DFT results

rhombohedral BaYS$_{2}$ (space group No. 166) by PBEsol -> average volume per atom 24.9 A^3/atom
hexagonal Zr$_{2}$Co$_{3}$Ga (space group No. 194) by PBEsol -> average volume per atom 13.8 A^3/atom
KLa3In2Te3 (space group P3m1) by r²SCAN+rVV10 -> average volume per atom 34.4 A^3/atom
LaReBeB3 (space group Cmmm) by r2SCAN -> average volume per atom 12.0 A^3/atom
Pt5Sb3 (space group Pbam) by r2SCAN -> average volume per atom 19.4 A^3/atom
monoclinic PbSi$_{2}$O$_{5}$ (space group No. 14) by HSE06 -> average volume per atom 16.3 A^3/atom
monoclinic TlIn$_{18}$Sb$_{5}$S$_{36}$ (space group No. 6) by HSEsol -> average volume per atom 24.1 A^3/atom
delafossite YCuO$_{2}$ (space group No. 166) by r2SCAN -> average volume per atom 15.3 A^3/atom
monoclinic Ti$_{2}$Ir$_{3}$Zn (space group No. 12) by PBEsol -> average volume per atom 14.2 A^3/atom
orthorhombic Mg$_{2}$Zn$_{7}$InSbTeO$_{16}$ (space group No. 20) by r2SCAN -> average volume per atom 11.3 A^3/atom
hexagonal ScB$_{3}$O$_{6}$ (space group No. 176) by r2SCAN -> average volume per atom 12.9 A^3/atom
orthorhombic Mg$_{3}$MnO$_{4}$ (space group No. 65) by r²SCAN+U -> average volume per atom 9.8 A^3/atom
tetragonal vanadium oxyhydroxide (space group No. 87) by r2SCAN -> average volume per atom 10.3 A^3/atom
hexagonal LaIr$_{4}$Hg (space group No. 186), treated as non-magnetic by r2SCAN -> average volume per atom 18.1 A^3/atom
tetragonal Co$_{4}$NbNTe$_{4}$ (space group No. 87) by r2SCAN -> average volume per atom 19.5 A^3/atom
tetragonal Ta$_{2}$ReAu (space group No. 129) by r2SCAN -> average volume per atom 16.9 A^3/atom